Task: estimate the HSE06 hybrid DFT result for neutral silicon on the germanium site (SiGe) (site 4 of 7) in Ge7Si4C (Cm) (36-atom supercell, referenced to the pure elements) (remark: doubtful: it includes the strain energy of another functional's geometry).
Answer: defect formation energy -0.3 eV

Q: What does r²SCAN+rVV10 give for a neutral interstitial lithium atom (Li_{i}) in TaNbW2S8 (tantalum niobium tungsten sulfide) (P3m1) (36-atom supercell, referenced to the pure elements)?
A: The defect formation energy is -1.2 eV.

Q: What does r2SCAN meta-GGA give for a neutral interstitial nitrogen atom (N_{i}) in Y8Ge3SbTe4 (R-3m) (cell size N_atoms = 32)?
A: The density of states within about 0.4 eV of the Fermi energy is 0.158 states/eV per atom.

Q: What does PET-OMat-S (machine-learned potential) give for neutral gallium on the nitrogen site (GaN) in Sc4InGaN2 (scandium indium gallium nitride) (P-6m2) (32-atom supercell, referenced to the pure elements)?
A: The defect formation energy is 6.2 eV.

Task: estimate the AM05 result for Sr2Sn2Se3S (Cm) (remark: doubtful: it includes the strain energy of another functional's geometry).
Answer: ΔE_mix vs. Cm SrSnS2 and Cm SrSnSe2 -2.060 meV/atom

Q: What does HSE06 hybrid DFT give for the (100) surface of ScGe2 (scandium germanide) (Cmcm) (film thickness 3.9 Å)?
A: The WF is 4.1 eV.

Q: What does WC give for Br substituting for O (site 3 of 3) in Ba2WO3F4 (Cc) (1 in 12) (remark: doubtful: it includes the strain energy of another functional's geometry)?
A: The substitution energy E_sub is 5.2 eV.

Task: estimate the r²SCAN+SOC result for the (10-10) surface of Sc2Au4ZnGa (R-3m) (5.3 Å film).
Answer: WF 4.4 eV

Q: What does DFT-LDA give for tin incorporated on the germanium sublattice (SnGe) in Si7C5Ge2 (Imm2) (1 out of 4)?
A: The density of states within about 0.4 eV of the Fermi energy is 0.152 states/eV per atom.

Task: estimate the r²SCAN+rVV10 result for PtNi2Cu3 (R-3m).
Answer: density of states within about 0.4 eV of the Fermi energy 0.719 states/eV per atom, degree of spin polarisation around EF -50.24 % and largest atomic spin magnetic moment 0.684 Bohr magnetons

Q: What does mBEEF give for Pd substituting for Sn in Ti2Sn (P63/mmc) (25% Pd)?
A: The density of states within about 0.4 eV of the Fermi energy is 1.149 states/eV per atom.

Task: estimate the HSE06 hybrid DFT result for A15 Mo3Sn.
Answer: density of states within about 0.4 eV of the Fermi energy 0.473 states/eV per atom